Calculated properties

1. wolframite-type ScNbO4 (space group P2/c): GLLB-SC theoretical excess of the least direct gap over the band gap in GLLB-SC 0.05 eV
2. Bi2Si3O9 (space group #176): GLLB-SC theoretical excess of the least direct gap over the band gap in GLLB-SC 0.00 eV
3. Sb2AsS2 (space group #12): GLLB-SC theoretical excess of the least direct gap over the band gap in GLLB-SC 0.19 eV